Simulation summary

- B2 AgZn, ε_[110] = +2.25%, uniaxial: r²SCAN+D3(BJ) density of states within about 0.2 eV of the Fermi level 0.233 states/eV per atom, mean Fermi velocity 14.81 10⁵ m/s